DFT results

## Ba1 Ge1 Pt1 Sr1 [R3m, rhombohedral]
MACE-MPA-0 (machine-learned potential) results
elastic tensor component C44: 2.84 GPa
ν_VRH: 0.247

## Sc2SnTe [R3m]
PET-MAD-S 1.6 (machine-learned potential) results
elastic tensor component C44: 40.44 GPa
ν_VRH: 0.330
aggregate compressional wave velocity V_P: 3.983 km s⁻¹
transverse sound velocity v_t of the polycrystalline aggregate: 2.005 km s⁻¹
Debye temperature from elastic constants: 226.6 K

## Ca2 Ge1 O6 Si1 [Fm-3m, cubic]
PBEsol results
elastic tensor component C44: 166.4 GPa
ν_VRH: 0.226
aggregate compressional wave velocity V_P: 9.210 km s⁻¹
transverse sound velocity v_t of the polycrystalline aggregate: 5.483 km s⁻¹
Debye temperature from elastic constants: 846.0 K

## La4 Pd3 Pt3 Y2 [I4/mmm, tetragonal]
PET-MAD-S 1.6 (machine-learned potential) results
elastic tensor component C44: 10.46 GPa
ν_VRH: 0.409
aggregate compressional wave velocity V_P: 3.339 km s⁻¹
transverse sound velocity v_t of the polycrystalline aggregate: 1.311 km s⁻¹
Debye temperature from elastic constants: 155.6 K

## K1 S1 Se1 Y1 [R3m, rhombohedral]
PET-OMat-S (machine-learned potential) results
elastic tensor component C44: 23.56 GPa
ν_VRH: 0.235
aggregate compressional wave velocity V_P: 4.536 km s⁻¹
transverse sound velocity v_t of the polycrystalline aggregate: 2.668 km s⁻¹
Debye temperature from elastic constants: 290.6 K

## Ga3 Pd2 Sc3 Si1 [P-62m, hexagonal]
HSE06 results
elastic tensor component C44: 56.02 GPa
ν_VRH: 0.277
aggregate compressional wave velocity V_P: 5.468 km s⁻¹
transverse sound velocity v_t of the polycrystalline aggregate: 3.039 km s⁻¹
Debye temperature from elastic constants: 388.6 K

## Ag1 Ba1 Pd1 Sr1 [F-43m, cubic]
PBEsol results
elastic tensor component C44: 14.30 GPa
Drude ħω_p (rms average over x, y and z): 4.201 eV
direction-averaged ρλ: 17.00 10⁻¹⁶ Ω m²
ν_VRH: 0.320
aggregate compressional wave velocity V_P: 2.954 km s⁻¹
transverse sound velocity v_t of the polycrystalline aggregate: 1.521 km s⁻¹

## Al5 As2 Sb3 [R3m, rhombohedral]
PET-OMAD-S (machine-learned potential) results
elastic tensor component C44: 26.58 GPa
ν_VRH: 0.272
empirical-model Hv: 4.511 GPa
aggregate compressional wave velocity V_P: 4.846 km s⁻¹
transverse sound velocity v_t of the polycrystalline aggregate: 2.712 km s⁻¹
Debye temperature from elastic constants: 301.2 K

## Fe1 Mg1 Pt2 [P4/mmm, tetragonal]
SevenNet-l3i5 (machine-learned potential) results
remark: doubtful: it relaxed to a cell whose proportions differ from the given one's by over 8%
elastic tensor component C44: 65.73 GPa
ν_VRH: 0.372
aggregate compressional wave velocity V_P: 4.587 km s⁻¹
transverse sound velocity v_t of the polycrystalline aggregate: 2.068 km s⁻¹
Debye temperature from elastic constants: 285.6 K

## Ga6 Rh1 Sr1 [P4/mmm, tetragonal]
PET-MAD-S 1.6 (machine-learned potential) results
elastic tensor component C44: 31.97 GPa
ν_VRH: 0.302
aggregate compressional wave velocity V_P: 4.182 km s⁻¹
transverse sound velocity v_t of the polycrystalline aggregate: 2.225 km s⁻¹
Debye temperature from elastic constants: 277.6 K

## MgZnSe2 [I-42d]
PET-OMAD-S (machine-learned potential) results
elastic tensor component C44: 27.27 GPa
ν_VRH: 0.339
aggregate compressional wave velocity V_P: 4.307 km s⁻¹
transverse sound velocity v_t of the polycrystalline aggregate: 2.128 km s⁻¹
Debye temperature from elastic constants: 245.8 K

## Na2 S4 Sn1 Zn1 [I-42m, tetragonal]
PET-OMat-S (machine-learned potential) results
elastic tensor component C44: 5.11 GPa
maximum phonon frequency at Γ (simulation cell): 326.5 1/cm
ν_VRH: 0.391

## Zr2NbAu [P4/mmm]
MACE-MPA-0 (machine-learned potential) results
elastic tensor component C44: 38.81 GPa
ν_VRH: 0.362
aggregate compressional wave velocity V_P: 4.048 km s⁻¹
transverse sound velocity v_t of the polycrystalline aggregate: 1.883 km s⁻¹
Debye temperature from elastic constants: 231.4 K

## Na1 Rh1 Te2 [P-3m1, trigonal]
PET-MAD-S 1.6 (machine-learned potential) results
elastic tensor component C44: 18.99 GPa
ν_VRH: 0.295
aggregate compressional wave velocity V_P: 3.460 km s⁻¹
transverse sound velocity v_t of the polycrystalline aggregate: 1.866 km s⁻¹
Debye temperature from elastic constants: 212.6 K

## Pt3 Ta1 [P4/mmm, tetragonal]
PET-MAD-S 1.6 (machine-learned potential) results
elastic tensor component C44: 86.94 GPa
ν_VRH: 0.329
aggregate compressional wave velocity V_P: 4.120 km s⁻¹
transverse sound velocity v_t of the polycrystalline aggregate: 2.078 km s⁻¹
Debye temperature from elastic constants: 276.6 K

## Al1 Co1 Pt1 Ti1 [F-43m, cubic]
HSE06 results
remark: not the ground state
elastic tensor component C44: 139.6 GPa
maximum atom-resolved spin moment: 1.869 μB
ν_VRH: 0.276
aggregate compressional wave velocity V_P: 5.694 km s⁻¹
transverse sound velocity v_t of the polycrystalline aggregate: 3.169 km s⁻¹
Debye temperature from elastic constants: 435.9 K

## Ag2 Bi2 La1 Sr1 [P-3m1, trigonal]
PET-MAD-S 1.6 (machine-learned potential) results
elastic tensor component C44: 21.67 GPa
ν_VRH: 0.283
aggregate compressional wave velocity V_P: 2.972 km s⁻¹
transverse sound velocity v_t of the polycrystalline aggregate: 1.636 km s⁻¹
Debye temperature from elastic constants: 175.8 K

## SrAu2Te2 [I4/mmm]
PET-OMAD-S (machine-learned potential) results
elastic tensor component C44: 12.28 GPa
ν_VRH: 0.363
aggregate compressional wave velocity V_P: 2.894 km s⁻¹
transverse sound velocity v_t of the polycrystalline aggregate: 1.343 km s⁻¹
Debye temperature from elastic constants: 152.3 K

## Mg1 Rh1 Ru1 Ti1 [F-43m, cubic]
PBEsol results
elastic tensor component C44: 76.99 GPa
Drude ħω_p (rms average over x, y and z): 5.441 eV
direction-averaged ρλ: 8.767 10⁻¹⁶ Ω m²
ν_VRH: 0.307
aggregate compressional wave velocity V_P: 6.000 km s⁻¹
transverse sound velocity v_t of the polycrystalline aggregate: 3.164 km s⁻¹

## Cd1 S4 Se2 Zn5 [P3m1, trigonal]
PET-MAD-S 1.6 (machine-learned potential) results
elastic tensor component C44: 23.33 GPa
ν_VRH: 0.315
aggregate compressional wave velocity V_P: 4.728 km s⁻¹
transverse sound velocity v_t of the polycrystalline aggregate: 2.457 km s⁻¹
Debye temperature from elastic constants: 294.3 K

## FeCo4Ge3 [P4/mmm]
MACE-MPA-0 (machine-learned potential) results
elastic tensor component C44: 62.59 GPa
ν_VRH: 0.376

## Hg2 Mg2 Se5 Zn1 [R3m, rhombohedral]
PET-OMat-S (machine-learned potential) results
elastic tensor component C44: 15.07 GPa
ν_VRH: 0.333
aggregate compressional wave velocity V_P: 3.519 km s⁻¹
transverse sound velocity v_t of the polycrystalline aggregate: 1.761 km s⁻¹
Debye temperature from elastic constants: 194.2 K

## Ge1 Se5 Sn4 [R-3m, rhombohedral]
r2SCAN results
elastic tensor component C44: 51.00 GPa
ν_VRH: 0.240
aggregate compressional wave velocity V_P: 4.105 km s⁻¹
transverse sound velocity v_t of the polycrystalline aggregate: 2.401 km s⁻¹
Debye temperature from elastic constants: 266.9 K

## Al3 Ni2 Rh1 [P4/mmm, tetragonal]
PET-OMat-S (machine-learned potential) results
elastic tensor component C44: 113.7 GPa
ν_VRH: 0.298
aggregate compressional wave velocity V_P: 6.397 km s⁻¹
transverse sound velocity v_t of the polycrystalline aggregate: 3.429 km s⁻¹
Debye temperature from elastic constants: 490.4 K

## In3 Sn1 [I4/mmm, tetragonal]
PET-OMat-S (machine-learned potential) results
elastic tensor component C44: 9.64 GPa
ν_VRH: 0.440

## C2 Si1 Ti1 [R3m, rhombohedral]
PET-OMat-S (machine-learned potential) results
elastic tensor component C44: 30.05 GPa
ν_VRH: 0.329

## Cu1 Ga1 Rh1 Ti1 [F-43m, cubic]
BEEF-vdW results
elastic tensor component C44: 72.88 GPa
ν_VRH: 0.397

## In6PAs3Sb2 [P3m1]
PET-OMat-S (machine-learned potential) results
elastic tensor component C44: 15.07 GPa
ν_VRH: 0.302
empirical-model Hv: 2.963 GPa
aggregate compressional wave velocity V_P: 3.637 km s⁻¹
transverse sound velocity v_t of the polycrystalline aggregate: 1.936 km s⁻¹
Debye temperature from elastic constants: 204.1 K

## potassium azide [R-3m, rhombohedral]
LDA results
elastic tensor component C44: -0.81 GPa

## HfSn2S3Se3 [P3m1]
PET-OMAD-S+D3(BJ) (machine-learned potential) results
elastic tensor component C44: 16.31 GPa
ν_VRH: 0.247

## Ga2 In5 P3 Sb4 [R3m, rhombohedral]
PET-MAD-S 1.6 (machine-learned potential) results
elastic tensor component C44: 22.85 GPa
ν_VRH: 0.296
empirical-model Hv: 3.556 GPa
aggregate compressional wave velocity V_P: 3.942 km s⁻¹
transverse sound velocity v_t of the polycrystalline aggregate: 2.122 km s⁻¹
Debye temperature from elastic constants: 228.7 K

## Y2AgC [R-3m]
MACE-MPA-0 (machine-learned potential) results
elastic tensor component C44: 26.06 GPa
ν_VRH: 0.302
aggregate compressional wave velocity V_P: 4.261 km s⁻¹
transverse sound velocity v_t of the polycrystalline aggregate: 2.269 km s⁻¹
Debye temperature from elastic constants: 271.3 K